DFT results

Ni5SnO8 (space group Cmmm), (101) surface, on: anion
functional: r²SCAN+U
anion-site hydrogen adsorption energy ΔE_ads: -2.14 eV

La12Ni8O27 (001) (space group Cm, No. 8), on: anion
functional: r²SCAN+U
anion-site hydrogen adsorption energy ΔE_ads: -1.19 eV